First-principles data

When a dilute Cu impurity in AlRh5Ti2 (Pbam) is calculated with DFT (r2SCAN), the enthalpy of solution of Cu is 0.02 eV, the Cu dissolution enthalpy under solute-saturated conditions is 0.04 eV, the volume change per Cu solute atom is -1.4 Å³ and the enthalpy of solution at saturation relative to that from the pure element is 0.02 eV. When a dilute Cu solute in TiNb4Mo3 (P4mm) is calculated with DFT (r2SCAN), the enthalpy of solution of Cu is -0.39 eV, the Cu dissolution enthalpy under solute-saturated conditions is -0.04 eV, the volume change per Cu solute atom is -2.7 Å³ and the enthalpy of solution at saturation relative to that from the pure element is 0.35 eV. We ran DFT (PBEsol) on a dilute Cu impurity in AlNb2B6 (P6/mmm) and found that its enthalpy of solution of Cu is 0.51 eV, its Cu dissolution enthalpy under solute-saturated conditions is 1.06 eV, its volume change per Cu solute atom is -2.7 Å³ and its enthalpy of solution at saturation relative to that from the pure element is 0.55 eV. When a dilute Cu impurity in Fe2As (P4/nmm) is calculated with DFT (r2SCAN), the enthalpy of solution of Cu is 0.01 eV, the Cu dissolution enthalpy under solute-saturated conditions is 0.01 eV, the volume change per Cu solute atom is 0.3 Å³ and the enthalpy of solution at saturation relative to that from the pure element is 0.00 eV. We ran DFT (r2SCAN) on a dilute Cu impurity in VTaB3 (Cmcm) and found that its enthalpy of solution of Cu is 1.30 eV, its Cu dissolution enthalpy under solute-saturated conditions is 1.30 eV, its volume change per Cu solute atom is 0.3 Å³ and its enthalpy of solution at saturation relative to that from the pure element is 0.00 eV. When a dilute Cu impurity in Ti2HfC3 (Immm) is calculated with DFT (r2SCAN), the enthalpy of solution of Cu is 2.44 eV, the Cu dissolution enthalpy under solute-saturated conditions is 2.44 eV, the volume change per Cu solute atom is 9.4 Å³ and the enthalpy of solution at saturation relative to that from the pure element is 0.00 eV. We ran DFT (r2SCAN) on a dilute Cu impurity in InCo8Hf3 (P3m1) and found that its enthalpy of solution of Cu is -0.34 eV, its Cu dissolution enthalpy under solute-saturated conditions is -0.25 eV, its volume change per Cu solute atom is -5.2 Å³ and its enthalpy of solution at saturation relative to that from the pure element is 0.09 eV. We ran DFT (r2SCAN) on a dilute Cu impurity in Co4Fe5Ge (C2/m) and found that its enthalpy of solution of Cu is 0.55 eV, its Cu dissolution enthalpy under solute-saturated conditions is 0.55 eV, its volume change per Cu solute atom is 2.2 Å³ and its enthalpy of solution at saturation relative to that from the pure element is 0.00 eV. When a dilute Cu impurity in AlNb3C2 (P63/mmc) is calculated with DFT (r2SCAN), the enthalpy of solution of Cu is 0.86 eV, the Cu dissolution enthalpy under solute-saturated conditions is 1.38 eV, the volume change per Cu solute atom is 0.3 Å³ and the enthalpy of solution at saturation relative to that from the pure element is 0.52 eV. We ran DFT (r2SCAN) on a dilute Cu impurity in Ir8Co (I4/mmm) and found that its enthalpy of solution of Cu is 0.30 eV, its Cu dissolution enthalpy under solute-saturated conditions is 0.30 eV, its volume change per Cu solute atom is -2.1 Å³ and its enthalpy of solution at saturation relative to that from the pure element is 0.00 eV. When a dilute Cu impurity in Zr8C3N4 (C2/m) is calculated with DFT (r2SCAN), the enthalpy of solution of Cu is 1.64 eV, the Cu dissolution enthalpy under solute-saturated conditions is 1.96 eV, the volume change per Cu solute atom is 9.4 Å³ and the enthalpy of solution at saturation relative to that from the pure element is 0.31 eV. When a dilute Cu impurity in hexagonal TaSi2 is calculated with DFT (r2SCAN), the enthalpy of solution of Cu is 0.56 eV, the Cu dissolution enthalpy under solute-saturated conditions is 0.71 eV, the volume change per Cu solute atom is 1.1 Å³ and the solute–vacancy binding energy of copper is -0.32 eV. When a dilute Cu impurity in Ru3Ta (Pm-3m) is calculated with DFT (r2SCAN), the enthalpy of solution of Cu is 0.11 eV, the Cu dissolution enthalpy under solute-saturated conditions is 0.11 eV, the volume change per Cu solute atom is -1.7 Å³ and the enthalpy of solution at saturation relative to that from the pure element is 0.00 eV. We ran DFT (r2SCAN) on a dilute Cu impurity in Hf2YN3 (P-3m1) and found that its enthalpy of solution of Cu is 1.84 eV, its Cu dissolution enthalpy under solute-saturated conditions is 1.84 eV, its volume change per Cu solute atom is -3.5 Å³ and its enthalpy of solution at saturation relative to that from the pure element is 0.00 eV. When a dilute Cu impurity in MoTi5N6 (C2/m) is calculated with DFT (r2SCAN), the enthalpy of solution of Cu is 1.40 eV, the Cu dissolution enthalpy under solute-saturated conditions is 1.40 eV, the volume change per Cu solute atom is 0.2 Å³ and the enthalpy of solution at saturation relative to that from the pure element is 0.00 eV. When a dilute Cu impurity in InHf4N (P2/m) is calculated with DFT (r2SCAN), the enthalpy of solution of Cu is 0.54 eV, the Cu dissolution enthalpy under solute-saturated conditions is 1.08 eV, the volume change per Cu solute atom is -6.7 Å³ and the enthalpy of solution at saturation relative to that from the pure element is 0.54 eV.